With r2SCAN+rVV10, we obtain for wurtzite GaN doped with 8.33% Lu on the cation sites ((0001) film, equibiaxial strain -1%, one SQS realization, cell contents Ga44Lu4N48) a mean Born effective charge of Ga (perpendicular to c) of 2.64 e, a mean Born effective charge of Ga (along c) of 2.78 e, a mean Born effective charge of Lu (perpendicular to c) of 2.83 e, a mean Born effective charge of Lu (along c) of 3.08 e, a mean Born effective charge of N (perpendicular to c) of -2.66 e and a mean Born effective charge of N (along c) of -2.80 e.
With HISS, we obtain for Br on O's site in alpha-quartz SiO2 [P3221] (net spin 1 μB at charge 0 and 0 μB at charge -1) (remark: such values missed their lab check) a vertical emission energy if radiative (electron capture at charge 0) of 0.40 eV, a vertical photoionization energy (electron release from charge -1) of 5.23 eV, a vertical emission energy if radiative (hole capture at charge -1) of 3.74 eV and a vertical photoionization energy (hole release from charge 0) of 8.57 eV.
With r2SCAN+rVV10, we obtain for Sc_Ga at the 180° domain wall parallel to (10-10) in hexagonal wurtzite GaN (zigzag IDB* wall, defect charge q = 0, A_wall = 99 Å² per defect) (remark: not checked against measurements) a binding energy to the wall (positive if they attract) of 0.123 eV and a size of its energy difference between the two domains of 0.000 eV.
With RPBE on rescaled rev-vdW-DF2 geometries, we obtain for subsurface oxygen occupying an interstitial position in Si-terminated NbSi2(10-12) (1.0 × 10¹⁴ O atoms/cm², most stable position down to a depth of 2.15 Å) (remark: the same calculation in rev-vdW-DF2 missed its lab check on pure metals) an absorption energy (O taken from gaseous H2O minus H2, negative if exothermic) of 1.09 eV and an energy relative to O on the surface of 2.17 eV.
Calculations on random substitution of silicon by cobalt in CoSi (cobalt monosilicide) [P213] (defect site fraction 12.0/100 overall, 24% on Si sites, spin-polarized with FM initial guess) with DFT-PBEsol yield a shortest distance from Si to the nearest Si of 2.63 Å, a shortest distance from Si to the nearest Co of 2.21 Å and a shortest distance from Co to the nearest Co of 2.27 Å.
With PBEsol on rescaled r2SCAN geometries, we obtain for a freestanding 1.24 nm (111) film of Cu (copper) [Fm-3m] (6 atomic layers thick, top surface covered by an ordered fluorine overlayer at 9 atoms nm⁻², T = 300 K, current ∥ [10-1]) (remark: not checked against measurements) a ballistic conductance per width of 13.9 G₀/nm, a ballistic conductance per cross-sectional area of 0.872 ×10¹⁵ S/m², a ratio to the bulk's ballistic conductance per area of 0.737, a ratio to the bulk's conductivity (at the same constant relaxation time) of 0.554 and a ratio to the clean film's ballistic conductance (along the same crystal direction) of 0.716.
Calculations on the reaction Al(EtCp)Cl2* → Al(EtCp)Cl* + Cl* on Al/Ni-terminated NiAl(110) with RPBE//rev-vdW-DF2 yield an activation barrier from the adsorbed reactant of 0.22 eV and an energy of the transition state relative to the gas-phase reactant of 0.03 eV.
With DD-RSH-CAM, we obtain for Nb on Ti's site in rutile TiO2 [P42/mnm] (remark: less sure for a partly filled d or f shell; this method missed its lab check) a transition level above valence band (+1/0) of 3.35 eV and a transition level below conduction band (+1/0) of 0.72 eV. Experiment gives TiO2 (phase not stated) a defect level below the conduction band of 0.05 eV (for Nb, donor, approximate ionization energy) and a defect level below the conduction band of 0.2 eV (for Nb, donor, impurity ionisation energy).
With optB88-vdW//r2SCAN+rVV10, we obtain for the reaction [C2H3O2]* + MoCl5 → Cl* + [C2H3O2]MoCl4* at a full inhibitor layer of acetic acid (bound by AcOH → C2H3O2* + ½ H2; 7.4 per nm²), less one molecule per cell, on pristine W(110) (1.48 nm² supercell) (remark: not checked against measurements; from a constrained structure, not a true saddle; the true top may be higher) a transition-state energy (relative to the separated reactants) of 1.26 eV.
Calculations on a surface Si atom (bonded to H, Si and Ge, and to N of the adsorbate; level with the adsorbate-free surface's top heavy atom) beside reacted Sn(NMe2)4 (split into C6H18N3Sn (on Ge) and C2H6N (on Si)) on Si0.5Ge0.5(100)(2×1) surface with one hydrogen atom bonded to each end of every dimer (0.82 nm⁻² coverage) with r2SCAN on r2SCAN+rVV10 geometries (remark: one random arrangement of the alloy; other products may be lower) yield a Bader charge of Si (ground state) of 1.56 e and a Bader charge of Si (with the core hole, counting its charge) of 0.63 e.
With DFT (r2SCAN), we obtain for a Ga atom (bonded to 5 O; 3.75 Å from the defect) at interstitial H (charge -1; as a hydroxyl; nearest metals Ga at 2.4 Å, Ga at 2.7 Å, Ga at 3.6 Å, Ga at 3.7 Å and Ga at 3.7 Å) in non-crystalline Ga2O3 (remark: not checked against measurements; a learned potential made the glass; metals trap two of the electrons, and in HSE06 such forms are almost never as stable as charge +1; without the cell's charged background, about 0.2 eV higher per unit of positive charge; with the core hole its sign may differ) an initial-state Ga 1s binding-energy shift (relative to its element's mean in the defect-free film) of 0.00 eV and an initial-state Ga 1s binding-energy shift (relative to the same atom without the defect) of 0.12 eV.
Calculations on a Ge dangling bond with three Ge back-bonds in the near-interface region of Ge(001) covered by GeO2 (1.5 Å into the Ge from interface 2, total charge 0, reaction: Ge• + H2 → Ge-H + H) with HISS + transition-state theory with a kT/h prefactor (remark: one path at one site in one model; the released atom ends up bonded, not free; more than one step, with one saddle converged; not checked against measurements) yield a log10 of the zero-point-corrected forward rate per second (at 125 °C) of -4.5 and a log10 of the zero-point-corrected forward rate per second (at 400 °C) of 2.8.
With r2SCAN+rVV10, we obtain for polar orthorhombic HfO2 with both Sn substitution (3.12% of cation sites) and uncompensated O-site vacancies (3.12% of O sites) (unstressed, a single quasi-random Hf31SnO62 supercell, uniform P reversal in which polar and spacer layers trade places) a mean travel of the anions relative to the cations of 0.532 Å and an effective charge of an anion over its travel of -2.00 e.
Calculations on subsurface interstitial F under the Si-terminated CoSi2(111) surface (2.0 F atoms/nm², most stable site up to 2.58 Å deep) with RPBE on rescaled rev-vdW-DF2 geometries (remark: the same calculation in rev-vdW-DF2 missed its lab check on pure metals; the thin clean slab is slightly more stable with its upper planes slid) yield an absorption energy (F taken from gaseous HF minus ½ H2, negative if exothermic) of 2.80 eV and an energy relative to F on the surface of 3.80 eV.
With r2SCAN+rVV10, we obtain for a free-standing (110) slab of tetragonal (P42/nmc) Hf0.5Zr0.5O2 with 8 cation layers (indexed on a 3.6 × 3.6 × 5.2 Å cell, Hf and Zr in alternate planes, in-plane lattice relaxed, with areas as cut, bare) (remark: not checked against measurements) a mean cation Bader charge in cation layer 1 (counted from the surface, mean of both faces) of 2.59 e, a mean cation Bader charge in cation layer 2 (counted from the surface, mean of both faces) of 2.67 e, a mean cation Bader charge in cation layer 3 (counted from the surface, mean of both faces) of 2.68 e and a mean cation Bader charge in cation layer 4 (counted from the surface, mean of both faces) of 2.68 e.
With r2SCAN+rVV10, we obtain for the reaction SiH4(g) → SiH3* + H* (dissociative adsorption; SiH3 goes to the Si rest atom and H to the Si adatom) at an adatom and the nearest rest atom (bare Si and bare Si) on clean Si(111)-(2×2) adatom reconstruction (1.54 nm² surface cell) a length of the new Si-Si bond in the product of 2.34 Å and a length of the new H-Si bond in the product of 1.50 Å.
Calculations on Se incorporated on the As sublattice (Se_As) in CuAu-ordered GaAlAs2 (chemically ordered alloy, growth conditions giving the lowest formation energy, Δμ(Se) = -1.45 eV, Δμ(As) = -0.9 eV with respect to elemental Se and As) with r2SCAN with HSE06 band edges (remark: not checked against measurements) yield a formation energy with Fermi level at valence band top (charge +1) of -0.58 eV, a formation energy with Fermi level at valence band top (charge -1) of 3.19 eV and a formation energy with Fermi level in mid gap of 0.34 eV.
With DLPNO-CCSD(T)/CBS//B3LYP-D4 plus ωB97M-V/SMD solvation, we obtain for the reaction HF + Si(OH)(SiH3)3 → SiF(OH)(SiH3)2 + SiH4 in aqueous solution (pure water as a continuum only, non-dissociated solutes at 1 mol/L) (remark: checked against only a few measurements; the continuum hydrates HF too weakly) a Gibbs energy of reaction at 25 °C of -126.3 kJ/mol.
Calculations on a surface F atom (bonded to 2 Hf; 0.3 Å below the adsorbate-free surface's top heavy atom; one of 2 alike) beside intact adsorbed acetylacetone (enol) on F-terminated m-HfO2(-111) (18.3 F nm⁻²) (0.76 nm⁻² coverage) with PBEsol ΔSCF on r2SCAN+rVV10 geometries (remark: its lab check passed, but had no case like this; the surface is metastable, as it has a lower form; a bond of the surface opens) yield a core-level F 1s binding energy (from the vacuum level of the adsorbate-free surface, calibrated to one measured line) of 691.95 eV.
With a collision-limit estimate on ωB97M-V//PBE0-D3(BJ), we obtain for the gas-phase reaction W(NEt2)5 → W(NEt2)4 + NEt2 (remark: not checked against measurements) a log10 of an upper bound on the high-pressure rate constant in s⁻¹ (200 °C) of 4.5, a log10 of an upper bound on the high-pressure rate constant in s⁻¹ (300 °C) of 7.4 and a log10 of an upper bound on the high-pressure rate constant in s⁻¹ (400 °C) of 9.4.
With LAK + Boltzmann transport with a constant mean free path, we obtain for B2 LuAu [Pm-3m] (r2SCAN structure) (remark: not checked against measurements) a transverse orbital magnetoresistance Δρ/ρ (averaged over three axes, with field times mean free path at 100 T nm) of 0.88 %, a transverse orbital magnetoresistance Δρ/ρ (averaged over three axes, with field times mean free path at 1000 T nm) of 22 %, a longitudinal orbital magnetoresistance Δρ/ρ (averaged over three axes, with field times mean free path at 100 T nm) of 0.26 % and a longitudinal orbital magnetoresistance Δρ/ρ (averaged over three axes, with field times mean free path at 1000 T nm) of 6.1 %.
With r2SCAN+rVV10, we obtain for the etch step CF4(g) → CF3 (on 1 O) + F (on 1 Zr) (CF4 breaking its C-F bond) on bare monoclinic ZrO2(-111) (1.33 nm² cell) a zero-point correction to the activation barrier (from the adsorbed state) of -0.05 eV, a zero-point correction to the transition-state energy (relative to the separated reactants) of -0.03 eV, a zero-point correction to the adsorption energy before reaction of 0.02 eV and a zero-point correction to the reaction energy (from the separated reactants to the product) of 0.03 eV.
Calculations on SnO2 (P42/mnm) with Pb on 6.25% of the Sn sites (1.7×10²¹ cm⁻³) (periodic array of neutral dopants, at the undoped r2SCAN lattice, no spin-orbit coupling) with DFT (r2SCAN) (remark: the same calculation in HSE06 missed its lab check) yield a theoretical change in the band gap on doping (between the host-like band edges) of -0.160 eV.
With PBE0-D3(BJ) on r2SCAN+rVV10 geometries, we obtain for the reaction Al-O + NH3 → Al-NH2 + H-O of one molecule with one Al-O bond in amorphous Zr2Al2O7 (at one 1.85 Å bond picked for a low transition state, with the attacked Al bonded to 5 O, and the leaving O to 1 Al and 3 Zr at angles of 91°, 101° and 110° to the bond) (remark: barely checked against measurements; a learned potential made the glass; other bonds change too; probably about 0.2 eV too low, to judge by coupled cluster on molecules; the search is unsure in glasses with a metal; the attacked bond doesn't fully break) a transition-state energy (relative to the free gas and the empty glass) of 0.99 eV and an activation barrier (from the molecule's lowest state beside the bond) of 1.41 eV.